Simulation summary

Compound & Symmetry & Case & Functional & Remark & Result \\
\hline
Ti4Ni2O & Fd-3m & F substituting for O, 1 in 4 & DFT-PBEsol & - & substitution energy 2.47 eV \\
Zr$_3$VN & C2/m, #12 & - & PET-OMat-S (machine-learned potential) & - & formation energy -0.59 eV/atom \\
Ti$_2$Pt & I4/mmm, #139 & (100) surface plane, film thickness 7.8 Å & DFT-r2SCAN & - & work function 3.70 eV \\
TaSn$_3$Te$_4$S$_2$Se$_2$ & Pm, #6 & - & r2SCAN+rVV10 & - & density 6.148 g/cm³; mean distance to the nearest neighbour 2.690 Å; lattice constant a 6.944 Å; lattice constant b 3.787 Å; lattice constant c 13.04 Å; β of the conventional cell 90.25 ° \\
IrNi$_3$ & P4/mmm, #123 & (110) surface plane, film thickness 9.2 Å & DFT-PBEsol & - & density of states within about 0.2 eV of the Fermi level 1.714 states/eV per atom; spin polarisation near the Fermi level -19.45 %; largest spin moment on one atom 0.579 μB \\
Ni$_2$In$_3$ & P$\bar{3}$m1, #164 & yttrium-for-indium substitution (YIn) (6-fold site), substituted fraction x = 1/18 & OFR2 & - & density of states within about 0.4 eV of the Fermi level 0.350 states/eV per atom \\
CsCu$_2$Cl$_2$I & P2$_1$/m, #11 & - & DFT-HSE06 & - & volume 30.9 Å³/atom \\
Ba3PdO4 & I4/mmm & - & mBJ & - & median energy of the optical transitions 7.407 eV \\
ZnVO$_3$ & Cmcm, #63 & (010) surface plane, film thickness 10.2 Å & DFT-HSE06 & - & ionization potential 7.09 eV \\
CsCu$_4$S$_3$ & P4/mmm, #123 & nickel-for-copper substitution (NiCu), substituted fraction x = 1/16 & DFT-PBEsol & - & substitution energy 0.05 eV \\
ZrAuGe$_2$ & P4/nmm, #129 & - & DFT-PBEsol & without LO-TO splitting & highest zone-center phonon 219 cm-1 \\
SnGe$_6$Si & R3m, #160 & neutral native tin interstitial (Sn$_\text{i}$), 32 atoms/cell & DFT-r2SCAN & - & largest shift of a host atom 2.383 Å \\
CsSnF$_2$Br & Cm, #8 & (010) surface plane, film thickness 3.6 Å & DFT-HSE06 & - & ionization potential 6.08 eV \\
Ti$_2$Rh$_3$Cu & P$\bar{3}$m1, #164 & neutral titanium on the copper site (TiCu), 36 atoms/cell & HISS & - & density of states within about 0.4 eV of the Fermi level 0.383 states/eV per atom \\
YLu5Al2N2 & I4/mmm & - & DFT-PBEsol & - & reflectance at 589 nm 57.55 %; refractive index at 589 nm 4.368; extinction coefficient at 589 nm 3.514; refractive index at 193 nm 1.320; extinction coefficient at 193 nm 1.716 \\
In$_5$Ga$_2$Sn$_4$ & C2/m, #12 & - & DFT-PBEsol & - & density of states within about 0.4 eV of the Fermi level 0.448 states/eV per atom \\
Cs$_2$AsPS$_6$ & Imm2, #44 & - & DFT-HSE06 & - & calculated band gap 2.70 eV \\
Sn3GeSi6 & Cm & neutral Si vacancy (site 6 of 6), 30-atom cell, from the pure elements & DFT-r2SCAN & - & formation energy 1.92 eV \\
HfNbPt$_2$Ge$_2$ & Pmn2$_1$, #31 & - & DFT-r2SCAN & - & formation energy -0.78 eV/atom \\
NaRuBi$_2$O$_6$ & P2$_1$/c, #14 & - & SevenNet-l3i5 (machine-learned potential) & not the ground state & lowest optical phonon at the zone centre (negative if imaginary) 49.82 cm⁻¹ \\
IrAl2 & P31m & - & DFT-HSE06 & - & density of states within about 0.4 eV of the Fermi level 0.194 states/eV per atom \\
Zn$_2$Cr$_3$AlSe$_8$ & R$\bar{3}$m, #166 & neutral zinc on the chromium site (ZnCr), 28 atoms/cell & DFT-r2SCAN & doubtful: the moment doesn't fit the electron count, so bands are partly filled on this k-mesh & net spin moment of the cell 14.16 μB; largest spin moment on one atom 3.033 μB \\
Cu2Sb-type MnAlGe & P4/nmm, #129 & nickel-for-germanium substitution (NiGe), 12.5% Ni-doped & DFT-PBEsol & - & density of states within about 0.4 eV of the Fermi level 0.441 states/eV per atom; spin polarisation near the Fermi level -10.31 %; net spin moment of the cell 15.12 μB; largest spin moment on one atom 2.029 μB \\
In$_8$SeS$_7$ & Pm, #6 & - & DFT-PBEsol & - & calculated widest gap near the Fermi level 0.680 eV; calculated gap between filled and empty levels 0.680 eV \\